Computed values

According to DFT (PBEsol), a (110) slab of L10 CoPt [P4/mmm] (7.5-Å-thick slab) has a mean distance to the closest neighbouring atom of 2.535 Å, a height difference between the highest and lowest nuclei in the film of 5.613 Å and a minimum nearest-neighbour distance of 2.521 Å.

At the DFT (PBEsol) level, a (110) slab of ordered Ge₀.₅Si₀.₅O₂ [I4₁md] (4.3-Å-thick slab) shows a mean distance to the closest neighbouring atom of 1.752 Å, a height difference between the highest and lowest nuclei in the film of 4.028 Å and a minimum nearest-neighbour distance of 1.711 Å.

According to rev-vdW-DF2, a 2D sheet of CdI2-type iron(II) bromide [P3̄m1] (2-layer) has a mean distance to the closest neighbouring atom of 2.602 Å, a vertical height h between the lowest and highest atoms of 9.243 Å and a mean layer spacing of 6.224 Å.

At the DFT (PBE) level, a (0001) slab of quartz-type germanium dioxide (11.6-Å-thick slab) shows a mean distance to the closest neighbouring atom of 1.771 Å, a height difference between the highest and lowest nuclei in the film of 8.913 Å and a minimum nearest-neighbour distance of 1.764 Å.

At the PBE+D3(BJ) level, a 2D sheet of ordered SnS₁.₅Se₀.₅ [Pm] (2-layer) shows a mean distance to the closest neighbouring atom of 2.608 Å, a vertical height h between the lowest and highest atoms of 9.005 Å and a mean layer spacing of 5.998 Å.

At the DFT (PBEsol) level, a (110) slab of manganese telluride (MnTe) [Fm3̄m] (3.9-Å-thick slab) (remark: not the ground state) shows a mean distance to the closest neighbouring atom of 2.670 Å, a height difference between the highest and lowest nuclei in the film of 2.567 Å and a minimum nearest-neighbour distance of 2.670 Å.

According to PBE+D3(BJ), a 2D sheet of SnPtS₂Se₂ [Pm] (number of layers: 1) has a mean distance to the closest neighbouring atom of 2.477 Å, a vertical height h between the lowest and highest atoms of 2.936 Å, a cell parameter a of 3.685 Å and a unit-cell parameter b of 6.362 Å.

According to DFT (PBEsol), the (111) surface of NiSi2 [Fm-3m] (18.7 Å film) has a mean distance to the closest neighbouring atom of 2.316 Å, a height difference between the highest and lowest nuclei in the film of 16.89 Å and a minimum nearest-neighbour distance of 2.286 Å.

According to DFT (PBEsol), the (11-20) surface of PbSnTe2 [R-3m] (4.5 Å film) has a mean distance to the closest neighbouring atom of 2.958 Å, a height difference between the highest and lowest nuclei in the film of 2.316 Å and a minimum nearest-neighbour distance of 2.935 Å.

At the DFT (PBEsol) level, a (100) slab of ordered Zr₀.₅Ti₀.₅Si [Pmn2₁] (3.7-Å-thick slab) shows a mean distance to the closest neighbouring atom of 2.506 Å, a height difference between the highest and lowest nuclei in the film of 2.094 Å and a minimum nearest-neighbour distance of 2.395 Å.

According to PBE+D3(BJ), a 2D sheet of ordered GaTe₀.₅Se₀.₅ [R3m] (2-layer) has a mean distance to the closest neighbouring atom of 2.513 Å, a vertical height h between the lowest and highest atoms of 13.02 Å and a mean layer spacing of 8.121 Å.

At the DFT (PBEsol) level, a (110) film of ScInN2 (about 9 Å thick ({100} on the underlying cubic axes), with Al for the outermost Sc) shows a mean distance to the closest neighbouring atom of 2.159 Å, a vertical height h between the lowest and highest atoms of 6.949 Å and a distance from a substituent to the closest unsubstituted atom of the slab of 1.937 Å.